DFT results

r²SCAN+rVV10//rev-vdW-DF2 predicts that the reaction IrCp(CO)2* + O* → Ir(cyclo[CCHCHCHCH])(CO)2* + OH* on Ir(211) precovered with 7.7 O per nm² (A = 1.82 nm²) (remark: the same calculation in rev-vdW-DF2 missed its lab check on clean surfaces' barriers; an adsorbed state may be short-lived) has an Ea relative to separately adsorbed reactants of 1.24 eV.
LAK on r²SCAN geometries gives an In atom (bonded to 5 O; 3.61 Å from the defect) at an O vacancy (charge +2; the missing O was bonded to 2 In and 1 Ga; nearest metals Ga at 2.0 Å, In at 2.0 Å, In at 2.5 Å, In at 3.4 Å and In at 3.4 Å) in amorphous oxide of In and Ga in the atomic ratio 2:1 (remark: such values missed their lab check, which had only other elements; a learned potential made the glass) a ¹¹⁵In NMR quadrupolar coupling parameter C_Q of -153 MHz.
r²SCAN+rVV10 gives the reaction Ge-S + HCl → Ge-Cl + H-S of one molecule with one Ge-S bond in a-GeS2 (one typical bond, r = 2.21 Å, θ(Ge–S–Ge) = 98°, nearest neighbors of attacked Ge: 4 S, of leaving S: 2 Ge) (remark: this method missed its lab check on reaction energies; a learned potential made the glass; other bonds change too) an energy of reaction from the separated gas molecule and glass, negative when energetically favored of 0.05 eV.
ωB97X-D3(BJ) predicts that the homogeneous gas-phase protolytic reaction between WBr5 and HCOOH producing W(HCOO)Br4 and HBr has a R_W–Br (reacting bond in reactant 1) of 2.39 Å, a W-Br Mayer BO (reacting bond, reactant 1) of 1.20, a W Hirshfeld charge (first reactant) of 0.39 e, a reacting H-O bond distance in reactant 2 of 0.97 Å and a Mayer bond order of the second reactant's reacting hydrogen–oxygen bond of 0.95.
RPBE predicts that a single W adatom on the Cu(100) surface whose outermost layer is one-quarter Co (remark: not checked against measurements; the adatom is metastable, as it's lower once it enters or rearranges the surface; probably depends on the cell's size; functionals disagree on its spin; the added element's arrangement is assumed) has an exchange diffusion barrier with a surface atom of 0.443 eV.
r²SCAN+rVV10 gives a free-standing (001) slab of antipolar orthorhombic (Pbca) ZrO2 with 6 cation layers (indexed on a 10.1 × 5.3 × 5.1 Å cell, clean surfaces, 1 La substituting for Zr and 1 interstitial H per 53 Å² cell, dopants in the subsurface cation layer) (remark: not checked against measurements; the k-mesh can miss a band edge) an ionisation potential of the dopant-side surface of 7.05 eV, a VBM depth below the far-side vacuum level of 6.99 eV, a depth of the conduction band minimum below the vacuum level of the face near the dopants of 3.17 eV, a χ (surface far from the dopants) of 3.11 eV and a calculated band gap (counting any surface states) of 3.9 eV.
r²SCAN+rVV10 predicts that an unsupported 5-cation-layer (101) slab cleaved from ferroelectric o-HfO2 (Pca21) (bulk P ∥ c, clean slab) (remark: not checked against measurements; it may have no barrier to the lower form; only metastable; the k-mesh can miss a band edge) has an electron affinity χ of the positively poled surface, referenced to the bulk conduction band minimum of 0.92 eV.
HSE06//r²SCAN+rVV10 gives the removal of one surface atom as AlF3(g) on AlN(0001) slab with F at three per four uppermost Al atoms, after 6.0 N per nm² were each swapped for 3 F (cell area 1.00 nm²) (remark: not checked against measurements; a rebuilt layer, which a real surface needn't reach; an upper bound; the polar slab has an unscreened field) an energy of removal at the most favourable site found, using surface ligands where any are needed of 2.43 eV.
TASK on r²SCAN geometries gives heavily sulfur-doped BAs (F-43m, 2.3×10²¹ dopant atoms/cm³ on 6.25% of the arsenic sites) (periodic neutral impurities, r2SCAN lattice of the undoped host, spin-orbit coupling neglected) (remark: not checked against measurements) a doped-to-undoped band velocity ratio at the Fermi surface, corrected for supercell band folding of 0.97, a spectral weight retained by the unfolded band at EF of 92 %, a fraction of the band's weight on sulfur at the Fermi surface of 9.1 % and a percentage contribution of the replaced atom to the undoped band at the Fermi level of 3.5 %.
r²SCAN+rVV10 predicts that a surface Co atom (bonded to 9 Co, and to Cl of the adsorbate; 0.1 Å above the adsorbate-free surface's top heavy atom; one of 10 alike) beside reacted GeCl4 (split into Ge (on Co) and 4 × Cl (on Co)) on bare (0001)-oriented cobalt surface (at a coverage of 1.19/nm²) (remark: other products may be lower) has a lower end of the Co–Co bond-length range of 2.39 Å, a length of the longest cobalt–cobalt bond of 2.49 Å and a surface–adsorbate Co–Cl bond length of 2.34 Å.
RPBE on rescaled r²SCAN geometries predicts that an isolated [001] nanowire with a diameter of 1.06 nm, made of titanium monosilicide (space group Pnma) (Ti15Si15 per period, 30 atoms in total) (remark: not checked against measurements) has a per-atom excess energy E_exc vs. bulk (0 K) of 0.598 eV atom⁻¹ and an excess energy per unit nominal surface area at 0 K of 1.69 J/m2.
r²SCAN+rVV10 predicts that W(NtBu)2(NMe2)2 adsorbed on Ge(100)-(2×1), with one Cl on each dimer atom (undissociated, 0.39 molecules/nm²) (remark: not checked against measurements; the gap nearly closes, so it's sensitive to the cell and method) has a binding energy to the surface (negative if bound) of -0.63 eV.
PBEsol + non-self-consistent spin-orbit coupling on rescaled r²SCAN geometries gives a freestanding (111) thin film (t = 2.97 nm) of osmium monosilicide (space group Pm-3m) (35 atomic layers thick, Si-terminated top and bottom, current in the [1-21] direction at 300 K) (remark: not checked against measurements) a Sharvin conductance per unit width with EF shifted by -0.2 eV of 16.0 G₀/nm, a Sharvin conductance per unit width with EF shifted by -0.1 eV of 13.1 G₀/nm, a Sharvin conductance per unit width with EF shifted by +0.1 eV of 10.0 G₀/nm and a Sharvin conductance per unit width with EF shifted by +0.2 eV of 9.38 G₀/nm.
rev-vdW-DF2 gives the reaction AlH3(N(CH3)3)* → AlH3* + N(CH3)3* on Al/Ni-terminated NiAl(110) precovered with 0.6 iPr-amd per nm² (1.64 nm² cell, iPr-amd: N,N'-diisopropylacetamidinate) (remark: this method missed its lab check on clean surfaces' barriers; only an estimate, as no saddle converged; the clean surface's cell may differ in width; the clean surface's value is doubtful) a transition-state destabilisation relative to the clean surface, both energies referenced to the gas (positive = less stable) of -0.12 eV.
HSE06 on r²SCAN geometries predicts that a Ga atom (bonded to 5 O; 3.52 Å from the defect) at interstitial H (charge -1; as H on metal; nearest metals Ga at 1.7 Å, In at 1.9 Å, Ga at 3.1 Å, Ga at 3.2 Å and In at 3.2 Å) in amorphous oxide of In and Ga in the atomic ratio 1:2 (remark: such values missed their lab check; a learned potential made the glass; usually not the lowest form at this charge; includes a lasting rearrangement of the glass) has a gallium-71 quadrupolar coupling C_Q of -16.4 MHz.
ωB97M-V//ωB97X-D3(BJ) gives the gas-phase ion-pair formation e⁻ + TiCl4(py) → TiCl4⁻ + pyridine⁺ + e⁻ (py: pyridine) (remark: not checked against measurements) a 0 K thermochemical threshold energy of 6.66 eV.
optB88-vdW//rev-vdW-DF2 gives the decomposition of HCOOH* into HCOO* and H* over Rh(211) with MeCp preadsorbed at 1.7 × 10¹⁴ cm⁻² (A = 1.78 nm²) (remark: the same calculation in rev-vdW-DF2 missed its lab check on clean surfaces' barriers; the layer has a lower arrangement that the search missed) a transition-state energy relative to the adsorbed reactant of 0.26 eV and a reverse barrier referenced to the products adsorbed separately of 1.25 eV.
rev-vdW-DF2 predicts that the elementary reaction SiH3Cl* → SiH2Cl* + H* on Si-terminated WSi2(112) (tetragonal phase) at a preadsorbed Si coverage of 9.6 nm⁻² (A = 1.24 nm²) (remark: the surface itself rearranges) has a dTS(Si-H), breaking bond of 1.62 Å, an absolute value of the transition-state imaginary frequency, frozen slab of 353 cm^-1, a net Bader charge on the adsorbate in the activated complex of -0.24 e and an E_ZPE(TS) − E_ZPE(IS) of -0.08 eV.
DFT (r2SCAN) predicts that the Ru_i defect in zinc-blende gallium(III) arsenide (space group F-43m) (spin magnetic moments of 0 and 1 μB in charge states +2 and +1, respectively) (remark: the carrier changes its orbital on the way; such barriers missed their lab check, and real ones can be far lower) has a Marcus barrier for electron capture in charge state +2 of 0.78 eV, a ΔEb for hole capture, q = +1 (classical, from potential energy curves along the configuration coordinate) of 0.00 eV and a Marcus barrier for hole capture in charge state +1 of 0.00 eV.
hybrid DFT (HSE06) predicts that Au on Si's site in 3C-SiC (space group F-43m) (3C polytype, charge 0, spin 3/2, about Td symmetry, nucleus: Au with 4 C at 2.12 to 2.13 Å, part of the defect and with the most spin) (remark: transition-metal guests' couplings missed their lab check; the orbital term is left out, and may be large) has a smallest-magnitude principal value of the ¹⁹⁷Au hyperfine tensor of -76.8 MHz, an intermediate-magnitude principal value of the ¹⁹⁷Au hyperfine tensor of -76.8 MHz, a largest-magnitude principal value of the ¹⁹⁷Au hyperfine tensor of -76.8 MHz and a core-polarisation part of the ¹⁹⁷Au Fermi-contact coupling of -16.7 MHz.
LAK on r²SCAN geometries gives a Zn atom (neighbours O at 1.97, 1.98 and 1.99 Å; H at 1.66 Å; nearest metal Zn at 2.80 Å; 1.66 Å from the defect) at interstitial H (charge -1; as H on metal; nearest metals Zn at 1.7 Å, Zn at 1.7 Å, Zn at 2.9 Å, Zn at 3.1 Å and Zn at 3.2 Å) in amorphous oxide of In and Zn in the atomic ratio 1:5 (remark: such values missed their lab check; a learned potential made the glass; usually not the lowest form at this charge) a nuclear quadrupole coupling constant C_Q of ⁶⁷Zn of 12.5 MHz and a quadrupolar asymmetry of 0.44.
optB86b-vdW on r²SCAN geometries gives Bi migration by the vacancy mechanism in CoSi2 (space group Fm-3m) (on Si's site, paired with a vacancy of Si) (remark: not checked against measurements; activation energies built on it missed their lab check) a migration barrier in all three dimensions of 1.71 eV and an energy of the highest solute–vacancy exchange transition state above the lowest-energy solute–vacancy pair of 1.71 eV.
DFT (r2SCAN) predicts that fluorine substituting for oxygen in amorphous indium gallium oxide with In:Ga = 3:1 (q = +1, fluoride, d(F–In) = 2.21 Å, 2.36 Å, 2.58 Å) (remark: a learned potential made the glass) has a highest harmonic wavenumber of the defect with the host atoms frozen of 321 cm^-1 and a Bader charge q_Bader of that F of -0.82 e.
r²SCAN with HSE06 band edges gives the P_Al defect in magnesium aluminum oxide spinel (space group Fd-3m) (Δμi = 0 for all elements, relative to the elemental phases) (remark: not checked against measurements) a formation energy (EF = Eg/2) of 5.12 eV and an equilibrium charge state for a mid-gap Fermi level of 2 e.